DFT results

Within r²SCAN+rVV10, initially bare Si0.5Ge0.5(100), with buckled dimers (p(2×2)), after adsorbing 3.3 HCl per nm² (in-plane supercell area: 1.23 nm2) (remark: from a provisional projection; one random arrangement of the alloy) is found to have an ICOHP_avg of unbroken back bonds to Ge and Si (pre-modification, surface Si that bonds to 1 added Cl) of -5.56 eV and a mean ICOHP of the unbroken Si–Ge and Si–Si backbonds after surface modification (surface Si bound to 1 of the added Cl atoms) of -5.29 eV.